DFT results

We ran r²SCAN on rhenium replacing tantalum (Re_{Ta}) in trirutile magnesium ditantalate (1 in 8) and found that its net spin moment of the cell is 2 μB.

When silver replacing magnesium (Ag_{Mg}) in MgTi₃C (Pm3̄m) (1 in 7) is calculated with HSE, the substitution energy is -0.2 eV.

We ran HSE12+SOC on the IrRhGe₄ (110) surface (I4₁/amd) (6.2 Å film) and found that its work function is 4.6 eV.

When RbHgTlCl₆ (P312) is calculated with GGA-PBEsol, the energy of formation is -1.0 eV per atom.

We ran r²SCAN on CsLiCl₂ (P4/nmm) and found that its energy of formation is -2.2 eV per atom.

When nickel replacing cobalt (Ni_{Co}) in MnCo₂Al (Fm3̄m) (12.5% Ni) is calculated with HSE, the density of states within about 0.4 eV of the Fermi level is 0.426 states/eV per atom, the spin polarisation near the Fermi level is -43.65 %, the net spin moment of the cell is 26.16 μB and the largest spin moment on one atom is 3.872 μB.

When the Sc₃Hf₄Zr₄ (110) surface (Immm) (7.7 Å film) is calculated with TASK, the work function is 4.0 eV.

We ran HSE on silicon replacing boron (Si_{B}) in In₂AlBAs₄ (Amm2) (1 in 4) (remark: doubtful: a missing or small moment may come from starting with too little spin, or none) and found that its calculated gap between filled and empty levels is 0.000 eV, its net spin moment of the cell is 0.000 μB and its largest spin moment on one atom is 0.000 μB.

We ran GGA-PBEsol on a (110) film of Nb4VC5 (about 9 Å thick ({321} on the underlying cubic axes), with Mo for the outermost Nb) and found that its mean distance to the nearest neighbour is 2.051 Å, its height between the outermost atoms is 7.839 Å and its distance from a replaced site to the nearest atom of the rest of the film is 1.945 Å.

When MgSc₂Fe (P4/mmm) is calculated with MACE-MPA-0 (machine-learned potential), the volume is 19 Å³ per atom.

We ran r²SCAN on ScPt₆In (P4/mmm) and found that its density of states within about 0.4 eV of the Fermi level is 0.586 states/eV per atom.

We ran PET-OMAD-S (machine-learned potential) on the Cd₄ZnSTe₄ (112̄0) surface (R3m) (8.9 Å film) and found that its surface energy is 0.2 J/m².

We ran TM on a neutral missing silicon atom (V_{Si}) (site 3 of 5) in Si₅C (P2/m) (24-atom cell, Si-rich) (remark: doubtful: it includes the strain energy of another functional's geometry) and found that its defect formation energy is 1.4 eV.

When cobalt replacing chromium (Co_{Cr}) in CrAu₅ (Cmmm) (1 in 4) is calculated with r2SCAN+rVV10, the density of states within about 0.4 eV of the Fermi level is 0.349 states/eV per atom, the spin polarisation near the Fermi level is 3.24 %, the net spin moment of the cell is 2.285 μB and the largest spin moment on one atom is 3.913 μB.

We ran r²SCAN on a neutral Sr vacancy in SrGeSe3 (C2/m) (30-atom cell) and found that its net spin moment of the cell is 2.001 μB and its largest spin moment on one atom is 0.207 μB.

When the ScFeSi (100) surface (I4/mmm) (3.8 Å film) is calculated with PBEsol+SOC, the density of states within about 0.2 eV of the Fermi level is 1.078 states/eV per atom, the largest spin moment on one atom is 2.109 μB and the largest orbital moment on one atom, in size is 0.080 μB.